First-principles data

At the r²SCAN with semicore states level, a Zn atom (bonded to 5 O at 1.92 to 2.26 Å) in low-density a-InGaZnO4 model with ρ = 5.24 g·cm⁻³ (defect-free, melt-quenched sample 2) (remark: such values missed their lab check; a learned potential made the glass) shows a quadrupole coupling C_Q of ⁶⁷Zn of -12.9 MHz.